First-principles data

We ran r2SCAN shifted to the HSE06 gap on Rb3Ru2O6 (R3) and found that its computed offset of the absorption onset above the band gap is 0.00 eV, its photon energy at which the direct absorption coefficient reaches 10 μm⁻¹ is 1.59 eV, its direct optical absorption coefficient α at λ = 589 nm is 0.19 per μm and its theoretical maximum power conversion efficiency of a 0.5 μm thick solar cell from direct absorption is 24.4 %.
We ran r2SCAN shifted to the HSE06 gap on Ba₃CaBi₂O₉ (Immm) and found that its computed offset of the absorption onset above the band gap is 0.55 eV, its photon energy at which the direct absorption coefficient reaches 10 μm⁻¹ is 2.98 eV, its direct optical absorption coefficient α at λ = 589 nm is 0.048 per μm and its theoretical maximum power conversion efficiency of a 0.5 μm thick solar cell from direct absorption is 11.1 %.
When Hg2O(NO3) (P21/c) is calculated with r2SCAN+rVV10 shifted to the HSE06 gap, the computed offset of the absorption onset above the band gap is 0.42 eV, the photon energy at which the direct absorption coefficient reaches 10 μm⁻¹ is 3.26 eV, the direct optical absorption coefficient α at λ = 589 nm is 0.00 per μm and the theoretical maximum power conversion efficiency of a 0.5 μm thick solar cell from direct absorption is 4.2 %.
We ran r2SCAN shifted to the HSE06 gap + spin-orbit coupling on PbTe (Cm) and found that its computed offset of the absorption onset above the band gap is 0.21 eV, its photon energy at which the direct absorption coefficient reaches 10 μm⁻¹ is 1.35 eV, its direct optical absorption coefficient α at λ = 589 nm is 42 per μm and its theoretical maximum power conversion efficiency of a 0.5 μm thick solar cell from direct absorption is 16.9 %.
When TlSbP₂S₆ (P2₁) is calculated with r2SCAN+rVV10 shifted to the HSE06 gap, the computed offset of the absorption onset above the band gap is 0.23 eV, the photon energy at which the direct absorption coefficient reaches 10 μm⁻¹ is 3.03 eV, the direct optical absorption coefficient α at λ = 589 nm is 0.00 per μm and the theoretical maximum power conversion efficiency of a 0.5 μm thick solar cell from direct absorption is 6.3 %.
We ran r2SCAN+U shifted to the HSE06 gap on CePaV₂O₈ (C2) and found that its computed offset of the absorption onset above the band gap is 0.05 eV, its photon energy at which the direct absorption coefficient reaches 10 μm⁻¹ is 1.58 eV, its direct optical absorption coefficient α at λ = 589 nm is 14 per μm and its theoretical maximum power conversion efficiency of a 0.5 μm thick solar cell from direct absorption is 30.4 %.
When TlV₅S₈ (Cm) is calculated with r2SCAN shifted to the HSE06 gap, the computed offset of the absorption onset above the band gap is 0.08 eV, the photon energy at which the direct absorption coefficient reaches 10 μm⁻¹ is 1.56 eV, the direct optical absorption coefficient α at λ = 589 nm is 27 per μm and the theoretical maximum power conversion efficiency of a 0.5 μm thick solar cell from direct absorption is 30.0 %.
We ran r2SCAN+U shifted to the HSE06 gap on Zn4Mn5Te3O18 (C2/c) and found that its computed offset of the absorption onset above the band gap is 0.71 eV, its photon energy at which the direct absorption coefficient reaches 10 μm⁻¹ is 3.95 eV, its direct optical absorption coefficient α at λ = 589 nm is 0.27 per μm and its theoretical maximum power conversion efficiency of a 0.5 μm thick solar cell from direct absorption is 10.6 %.
When C₁₄H₁₇N₃S (P-1) is calculated with r2SCAN+rVV10 shifted to the HSE06 gap, the computed offset of the absorption onset above the band gap is 0.01 eV, the photon energy at which the direct absorption coefficient reaches 10 μm⁻¹ is 2.43 eV, the direct optical absorption coefficient α at λ = 589 nm is 0.00 per μm and the theoretical maximum power conversion efficiency of a 0.5 μm thick solar cell from direct absorption is 13.7 %.
We ran r2SCAN+rVV10 shifted to the HSE06 gap on C₁₂H₁₀CuIN₆ (P-1) and found that its computed offset of the absorption onset above the band gap is 0.06 eV, its photon energy at which the direct absorption coefficient reaches 10 μm⁻¹ is 3.34 eV, its direct optical absorption coefficient α at λ = 589 nm is 0.00 per μm and its theoretical maximum power conversion efficiency of a 0.5 μm thick solar cell from direct absorption is 14.8 %.
We ran r2SCAN shifted to the HSE06 gap on Na₂Pd₃S₄ (Fddd) and found that its computed offset of the absorption onset above the band gap is 0.39 eV, its photon energy at which the direct absorption coefficient reaches 10 μm⁻¹ is 2.20 eV, its direct optical absorption coefficient α at λ = 589 nm is 4.6 per μm and its theoretical maximum power conversion efficiency of a 0.5 μm thick solar cell from direct absorption is 19.3 %.
When Ba2ZnZrTe5 (Cmc21) is calculated with r2SCAN+rVV10 shifted to the HSE06 gap, the computed offset of the absorption onset above the band gap is 0.27 eV, the photon energy at which the direct absorption coefficient reaches 10 μm⁻¹ is 1.96 eV, the direct optical absorption coefficient α at λ = 589 nm is 22 per μm and the theoretical maximum power conversion efficiency of a 0.5 μm thick solar cell from direct absorption is 18.7 %.
We ran r2SCAN+rVV10 shifted to the HSE06 gap on Cs2CeTb2Se6 (C2/m) (remark: 4f levels left out) and found that its computed offset of the absorption onset above the band gap is 0.25 eV, its photon energy at which the direct absorption coefficient reaches 10 μm⁻¹ is 2.57 eV, its direct optical absorption coefficient α at λ = 589 nm is 0.00 per μm and its theoretical maximum power conversion efficiency of a 0.5 μm thick solar cell from direct absorption is 15.3 %.
When SrCoRuO₅ (C2/c) is calculated with r2SCAN+U shifted to the HSE06 gap, the computed offset of the absorption onset above the band gap is 0.80 eV, the photon energy at which the direct absorption coefficient reaches 10 μm⁻¹ is 2.55 eV, the direct optical absorption coefficient α at λ = 589 nm is 0.81 per μm and the theoretical maximum power conversion efficiency of a 0.5 μm thick solar cell from direct absorption is 12.4 %.
When Sn₃Se₂S₂ (C2/m) is calculated with r2SCAN+rVV10 shifted to the HSE06 gap, the computed offset of the absorption onset above the band gap is 0.02 eV, the photon energy at which the direct absorption coefficient reaches 10 μm⁻¹ is 1.31 eV, the direct optical absorption coefficient α at λ = 589 nm is 25 per μm and the theoretical maximum power conversion efficiency of a 0.5 μm thick solar cell from direct absorption is 22.7 %.
We ran r2SCAN shifted to the HSE06 gap on Na₄YPu₃S₈ (R-3m) and found that its computed offset of the absorption onset above the band gap is 0.01 eV, its photon energy at which the direct absorption coefficient reaches 10 μm⁻¹ is 2.90 eV, its direct optical absorption coefficient α at λ = 589 nm is 0.00 per μm and its theoretical maximum power conversion efficiency of a 0.5 μm thick solar cell from direct absorption is 15.4 %.
When K₃SbSe₄ (R3c) is calculated with r2SCAN+rVV10 shifted to the HSE06 gap, the computed offset of the absorption onset above the band gap is 0.41 eV, the photon energy at which the direct absorption coefficient reaches 10 μm⁻¹ is 3.06 eV, the direct optical absorption coefficient α at λ = 589 nm is 0.00 per μm and the theoretical maximum power conversion efficiency of a 0.5 μm thick solar cell from direct absorption is 6.8 %.
We ran r2SCAN shifted to the HSE06 gap on Ba₃Sn₂ (P4₃2₁2) and found that its computed offset of the absorption onset above the band gap is 0.17 eV, its photon energy at which the direct absorption coefficient reaches 10 μm⁻¹ is 0.98 eV, its direct optical absorption coefficient α at λ = 589 nm is 47 per μm and its theoretical maximum power conversion efficiency of a 0.5 μm thick solar cell from direct absorption is 22.4 %.
When K₃Ti₂Cl₉ (Cmc2₁) is calculated with r2SCAN+U+rVV10 shifted to the HSE06 gap, the computed offset of the absorption onset above the band gap is 0.23 eV, the photon energy at which the direct absorption coefficient reaches 10 μm⁻¹ is 4.69 eV, the direct optical absorption coefficient α at λ = 589 nm is 0.00 per μm and the theoretical maximum power conversion efficiency of a 0.5 μm thick solar cell from direct absorption is 6.3 %.
We ran r2SCAN+rVV10 shifted to the HSE06 gap on Ca₆Se₅ (C2/m) and found that its computed offset of the absorption onset above the band gap is 0.23 eV, its photon energy at which the direct absorption coefficient reaches 10 μm⁻¹ is 1.59 eV, its direct optical absorption coefficient α at λ = 589 nm is 20 per μm and its theoretical maximum power conversion efficiency of a 0.5 μm thick solar cell from direct absorption is 24.0 %.
We ran r2SCAN+rVV10 shifted to the HSE06 gap on Cs₃BiU₂S₉ (P-3m1) and found that its computed offset of the absorption onset above the band gap is 0.02 eV, its photon energy at which the direct absorption coefficient reaches 10 μm⁻¹ is 1.36 eV, its direct optical absorption coefficient α at λ = 589 nm is 19 per μm and its theoretical maximum power conversion efficiency of a 0.5 μm thick solar cell from direct absorption is 32.5 %.
When Mn3CrO8 (R-3m) is calculated with r2SCAN+U+rVV10 shifted to the HSE06 gap, the computed offset of the absorption onset above the band gap is 0.23 eV, the photon energy at which the direct absorption coefficient reaches 10 μm⁻¹ is 2.42 eV, the direct optical absorption coefficient α at λ = 589 nm is 0.00 per μm and the theoretical maximum power conversion efficiency of a 0.5 μm thick solar cell from direct absorption is 14.0 %.
We ran r2SCAN+rVV10 shifted to the HSE06 gap on C13H10BF2N3 (Cc) and found that its computed offset of the absorption onset above the band gap is 0.03 eV, its photon energy at which the direct absorption coefficient reaches 10 μm⁻¹ is 2.41 eV, its direct optical absorption coefficient α at λ = 589 nm is 0.00 per μm and its theoretical maximum power conversion efficiency of a 0.5 μm thick solar cell from direct absorption is 14.5 %.
We ran r2SCAN+rVV10 shifted to the HSE06 gap on FrScS₂ (R-3m) and found that its computed offset of the absorption onset above the band gap is 0.61 eV, its photon energy at which the direct absorption coefficient reaches 10 μm⁻¹ is 3.34 eV, its direct optical absorption coefficient α at λ = 589 nm is 0.00 per μm and its theoretical maximum power conversion efficiency of a 0.5 μm thick solar cell from direct absorption is 2.7 %.